diamond(111), with one H on each top C atom, after adsorbing 2.3 H per nm², removal of one surface atom as CH(g), cell area 0.88 nm²
functional: rev-vdW-DF2//r2SCAN+rVV10
remark: not checked against measurements; a rebuilt layer, which a real surface needn't reach; an upper bound
removal energy (at the easiest site found, with any ligands taken from the surface): 10.40 eV

initially bare ZrN(100) after substitution of 2.4 N/nm² by O, removal of one surface atom as Zr(g), cell area 0.84 nm²
functional: rev-vdW-DF2//r2SCAN+rVV10
remark: not checked against measurements; an upper bound
removal energy (at the easiest site found, with any ligands taken from the surface): 8.15 eV

initially bare anatase TiO2(001), after adsorbing 1.6 HCl per nm², removal of one surface atom as H2O(g), 1.28 nm² cell
functional: rev-vdW-DF2//r2SCAN+rVV10
remark: not checked against measurements; a rebuilt layer, which a real surface needn't reach; an upper bound; the starting surface has a lower form
removal energy (at the easiest site found, with any ligands taken from the surface): 1.92 eV

initially bare InP(110), after adsorbing 16.3 O per nm², removal of one surface atom as PO(g), 1.47 nm² cell
functional: RPBE//r2SCAN+rVV10
remark: not checked against measurements; a rebuilt layer, which a real surface needn't reach; an upper bound
removal energy (at the easiest site found, with any ligands taken from the surface): 4.42 eV